We ran PBEsol on Zn2SSe [P3m1] (ε_biax = +4.5% in the (0001) plane) and found that its lattice constant a is 4.061 Å, its lattice constant c is 18.57 Å, its density is 4.543 g/cm³, its mean distance to the nearest neighbour is 2.386 Å, its shortest distance from S to its first shell of neighbours is 2.328 Å and its longest distance from S to its first shell of neighbours is 2.432 Å. We ran PBEsol on Hf2CoNi3Si4 [C222] (-3% uniaxial strain along [100]) and found that its lattice constant a is 5.073 Å, its lattice constant b is 9.756 Å, its lattice constant c is 5.246 Å, its density is 9.010 g/cm³, its mean distance to the nearest neighbour is 2.341 Å and its shortest distance from Co to its first shell of neighbours is 2.228 Å.